Simulation summary

r2SCAN gives C on Si's site next to interstitial Cl in diamond cubic Si (Fd-3m) (charge -1, Cs but nearly C3v symmetry) a ⟨d(C–Si)⟩ (defect C, 3 neighbors, 64-site cell, 1 k-point) of 1.907 angstrom, a Cl–Si bond length at the defect (64-site supercell, single k-point) of 2.044 angstrom and a total spin magnetic moment of 0 μB.